Calculated properties

[DFT (r2SCAN)] scandium indium nitride ScInN2 [P-4m2], -1.5% strain applied along the [001] axis: volume = 15 Å³ per atom
[hybrid DFT (HSE06)] BaCaSbH [P-6m2]: calculated band gap = 1.5 eV
[DFT-PBEsol] Li2SnO3 [C2/c]: static dielectric constant = 8
[DFT-PBEsol] monoclinic Cu2SiS3 [Cc], sheared by +3.6% between the [010] and [100] axes: energy relative to the unstrained cell = 2.941 meV/atom, shear stress = 1.532 GPa
[DFT-PBEsol] VTiSiC3 [P3m1], at 3 GPa: density of states within about 0.2 eV of the Fermi level = 0.425 states/eV per atom
[SCAN] ZnYAl4 [P-3m1]: volume = 19 Å³ per atom
[DD-r2SCANH] bismuth gallium oxide BiGaO3 [Pcca]: calculated band gap = 3.8 eV
[rVV10] Ge2Bi2Te5 [R3m] (remark: without LO-TO splitting): highest zone-center phonon frequency = 169 cm⁻¹